Computed values

## interstitial O in a-InGaZnO4 at a reduced density of 5.24 g/cm³, at a site where it rests at charge 0 as a peroxide ion, with O bonded to Ga at 1.99 Å, In at 2.21 Å, and O bonded to Zn at 2.07 Å, In at 2.25 Å, Zn at 2.29 Å
HSE06 (relaxed in HSE06) results
remark: a learned potential made the glass; not checked against measurements, and a related check on crystals missed; the RPA puts such levels lower in energy; one site in one model; includes a lasting rearrangement of the glass
transition level below conduction band (0/-2): 1.16 eV